Calculated properties

TASK run on a Si vacancy near the interface of pseudomorphic Si0.75Ge0.25 on Si(001), 3.4 Å into the Si0.75Ge0.25 from interface 1 (remark: one site in one model; one charge is only metastable; a nearby site is lower; a lower state of another sort isn't counted; the same calculation in HSE06 missed its lab check) finished: transition level above valence band of Si0.75Ge0.25 (+1/0) = -0.32 eV, transition level above valence band of Si0.75Ge0.25 (-1/-2) = -0.09 eV
HSE06 run on interstitial Ge defect in the near-interface region of a HfO2/SiO2/Si0.75Ge0.25(001) stack with the Si0.75Ge0.25 strained to match Si, 0.9 Å into the Si0.75Ge0.25 from interface 4, the lower (001) face of Si0.75Ge0.25 against SiO2, bonded to 3 O at charge +2, bonded to 2 Si at charge -1 (remark: one site in one model; one charge is only metastable; this method missed its lab check) finished: transition level above valence band of Si0.75Ge0.25 (0/-1) = 1.69 eV, transition level below conduction band of Si0.75Ge0.25 (0/-1) = -0.78 eV, transition level above valence band of amorphous HfO2 (0/-1) = 5.19 eV, transition level below conduction band of amorphous HfO2 (0/-1) = 0.36 eV, transition level above valence band of amorphous SiO2 (0/-1) = 5.76 eV, transition level below conduction band of amorphous SiO2 (0/-1) = 1.71 eV
HISS run on interstitial O near the interface of SiO2 on Si0.75Ge0.25(110) strained to Si, 3.3 Å into the amorphous SiO2 from interface 1, bonded to 2 Si at charge 0, bonded to 2 Si at charge -2 (remark: one site in one model; one charge is only metastable; its rebonding leaves an atom further out short of a bond; not converged with the cell's size; the same calculation in HSE06 missed its lab check) finished: transition level above valence band of Si0.75Ge0.25 (-1/-2) = 1.31 eV